Calculated properties

According to r2SCAN, V_N near the interfaces of Si$_3$N$_4$ on polar-terminated Al$_{0.25}$Ga$_{0.75}$N (1.2 Å into the amorphous Si3N4 from interface 1, the metal face, (0001), of Al0.25Ga0.75N against Si3N4, at a site bonded to 1 Ga + 2 Si) (remark: one site in one model; one charge is only metastable; the glass itself may hold the carrier; the same calculation in HSE06 missed its lab check) has a Fermi level position above the Al$_{0.25}$Ga$_{0.75}$N VBM where the stable charge state changes between +3 and +2 of 0.69 eV, a Fermi level position above the Al$_{0.25}$Ga$_{0.75}$N VBM where the stable charge state changes between +3 and +1 of 0.42 eV and a Fermi level position above the Al$_{0.25}$Ga$_{0.75}$N VBM where the stable charge state changes between +2 and +1 of 0.15 eV.